First-principles data

* Tb$_{2}$Mo$_{3}$Si$_{4}$ (P2$_{1}$/c): r²SCAN Si–Si nearest-neighbor distance 2.52 Å, first-neighbor distance r(Mo–Si) 2.53 Å, first-neighbor distance r(Tb–Si) 2.81 Å
* Fr$_{2}$PaAt$_{6}$ (Fm-3m): r²SCAN+rVV10 enthalpy of formation -1.25 eV/atom